First-principles data

With DFT-PBEsol, we obtain for B3 AlP (ε_[110] = -3%, uniaxial) an energy relative to the unstrained cell of 7.435 meV/atom and a uniaxial stress, positive in tension of -3.915 GPa.
Calculations on Ag2BrCl (R-3m) ((0001) biaxial strain, ε = +3%) with PET-OMat-S (machine-learned potential) yield an energy relative to the unstrained cell of 5.167 meV/atom and a mean in-plane stress, positive in tension of 1.140 GPa.
With DFT (LDA), we obtain for HgS2Zn (P3m1) ((11-20) biaxial strain, ε = +3%) an energy relative to the unstrained cell of 13.31 meV/atom and a mean in-plane stress, positive in tension of 3.401 GPa.
Calculations on Ge2O8PbSi (C2) (under uniaxial strain of +1% in the [100] direction, other dimensions fixed) with DFT-PBE yield an energy relative to the unstrained cell of -0.027 meV/atom and a uniaxial stress, positive in tension of 0.232 GPa.
With PBE+D3(BJ), we obtain for GeSiO4 (Cmmm) (+2.25% shear strain between [001] and [100]) an energy relative to the unstrained cell of 2.822 meV/atom and a shear stress of 4.570 GPa.
Calculations on Al3CoCu (I4mm) ((001) biaxial strain, ε = +2%) with DFT-PBEsol (remark: doubtful) yield an energy relative to the unstrained cell of 4.715 meV/atom.
With rigid-ion Morse (force field), we obtain for BaO6SrTi2 (P4/mmm) ((110) biaxial strain, ε = -1.5%) an energy relative to the unstrained cell of 6.342 meV/atom and a mean in-plane stress, positive in tension of -5.556 GPa.
Calculations on HfTi3C3N (R3m) (-0.5% biaxial strain in the (0001) plane) with PET-OMat-S (machine-learned potential) yield an energy relative to the unstrained cell of 0.887 meV/atom and a mean in-plane stress, positive in tension of -2.657 GPa.
With DFT-PBE, we obtain for spinel CdIn2O4 (Fd-3m) ((110) biaxial strain, ε = -1%) an energy relative to the unstrained cell of 1.851 meV/atom and a mean in-plane stress, positive in tension of -2.010 GPa.
Calculations on Na3AlCSe (Ima2) (+2% biaxial strain in the (001) plane, other dimensions held) with MACE-MPA-0 (machine-learned potential) yield an energy relative to the unstrained cell of 2.977 meV/atom and a mean in-plane stress, positive in tension of 1.005 GPa.
With WC, we obtain for Sn3SiGe4 (Cm) (-0.5% biaxial strain in the (001) plane) an energy relative to the unstrained cell of 0.435 meV/atom and a mean in-plane stress, positive in tension of -0.516 GPa.
Calculations on AuCu2In2 (P3m1) ((10-10) in-plane biaxial strain of +2%, no out-of-plane cell relaxation) with PET-OMAD-S (machine-learned potential) yield an energy relative to the unstrained cell of 9.122 meV/atom and a mean in-plane stress, positive in tension of 3.958 GPa.
Calculations on InAlPAs (R3m) (+2% biaxial strain in the (0001) plane) with DFT-PBEsol yield an energy relative to the unstrained cell of 8.206 meV/atom and a mean in-plane stress, positive in tension of 2.680 GPa.
With DFT-PBEsol, we obtain for GeSi3O8 (P3) (+2.4% biaxial strain in the (0001) plane, other dimensions held) an energy relative to the unstrained cell of 2.977 meV/atom and a mean in-plane stress, positive in tension of 1.495 GPa.
With PET-OMat-S (machine-learned potential), we obtain for Al6Pt6W (Cm) ((001) biaxial strain, ε = -2%) an energy relative to the unstrained cell of 8.160 meV/atom and a mean in-plane stress, positive in tension of -3.479 GPa.
Calculations on HgZnSeTe (P3m1) (+3% biaxial strain in the (11-20) plane, other dimensions held) with PET-OMat-S (machine-learned potential) yield an energy relative to the unstrained cell of 15.49 meV/atom and a mean in-plane stress, positive in tension of 2.563 GPa.